First-principles data

At the r²SCAN level, zirconium diselenide (No. 227) shows a volume of 26.7 Å³/atom. According to HSE06, Ca2Bi2O5 (P21/m) has a calculated least direct gap of 3.33 eV, a calculated band gap with spin-orbit coupling of 3.15 eV, a density of 5.82 g/cm³ and an energy above competing phases of 30 meV/atom. Measurements on Ca2Bi2O5 (P-1) find a density of 6.468 g/cm³ (from XRD lattice parameters). At the r2SCAN+rVV10 level, CNS₂Sc₄ (No. 10) shows a volume of 14.6 Å³/atom. At the r2SCAN+rVV10 level, Ga₂S₂Te (No. 9) shows a density of 4.54 g/cm³, an energy above competing phases of 63 meV/atom and a cohesive energy of 3.57 eV/atom.